Formula	Symmetry	Theory	Direction-averaged hole mass [mₑ]
MgC2	P42/mnm	r2SCAN, averaged at 300 K, over all directions	1.51
HgSn(BO₃)₂	R-3	r2SCAN+rVV10, averaged at 300 K	1.92
Dy₃CdO₂(BH₄)₂Br₄F	P3	r2SCAN+rVV10, averaged at 300 K	2.74
LaBiGa₂O₆	Cmc2₁	r2SCAN, averaged at 300 K, over all directions	3.73
Tl2Ho5In(AsO4)8	Pmm2	r2SCAN+rVV10, averaged at 300 K	4.02
ScSbO₄	P-42₁m	r2SCAN+rVV10, averaged at 300 K	1.80
Li₃Cu₂Al₅S₁₀	I-42d	r2SCAN, averaged at 300 K, over all directions	6.04
GeAs₂O₇	P1	r2SCAN+rVV10, averaged at 300 K	6.35
MgZnO₂	Pna2₁	r2SCAN, averaged at 300 K, over all directions	3.86
RbAcS2	R-3m	r2SCAN+rVV10, without spin-orbit coupling, averaged at 300 K, over all directions	2.49
Mg₇Cd₈SnSi₁₆P₃₂	P2	r2SCAN, without spin-orbit coupling, averaged at 300 K, over all directions	1.09
CsGaSe₂	C2/c	r2SCAN, without spin-orbit coupling, averaged at 300 K, over all directions	2.14
NaDyO2	R-3m	r2SCAN+rVV10, without spin-orbit coupling, averaged at 300 K, over all directions	3.00
HfSiO4	I41/amd	r2SCAN, averaged at 300 K, over all directions	2.41
Mg3Mn2(CN2)5	C2/m	r2SCAN+rVV10, without spin-orbit coupling, averaged at 300 K, over all directions	1.52
GaCl₂F	P6₃/m	r2SCAN, averaged at 300 K, over all directions	11.93
TlAg₃F₆	P2₁/c	r2SCAN+rVV10, averaged at 300 K	9.56
LiZn2Be2AlS6	Pna21	r2SCAN, averaged at 300 K, over all directions	1.47
trirutile Al₂TeO₆	-	r2SCAN+rVV10, averaged at 300 K	1.37
Cu₂ZnSiSeS₃	Cm	r2SCAN, averaged at 300 K, over all directions	0.96
LiZnBeAlS4	Pc	r2SCAN, averaged at 300 K, over all directions	1.28
Li₂TeO₄	C2/c	r2SCAN+rVV10, averaged at 300 K	3.36
CuMgBeAlS4	P21	r2SCAN, averaged at 300 K, over all directions	1.60
CsPrBr4	P4/nbm	r2SCAN+rVV10, without spin-orbit coupling, averaged at 300 K, over all directions	2.83